Calculations on a surface Ir atom (bonded to H and 9 Ir, and to C of the adsorbate; level with the adsorbate-free surface's top heavy atom) beside intact adsorbed RuCp2 on bare Ir(111) (coverage 0.98 per nm²) with r2SCAN on r2SCAN+rVV10 geometries (remark: partly dissociated, with a bond stretched by over 18%; at best metastable, as a reacted form is lower) yield a ground-state QTAIM charge of Ir of 0.00 e and a Q_Bader of Ir (final state, incl. core-hole charge) of -0.15 e.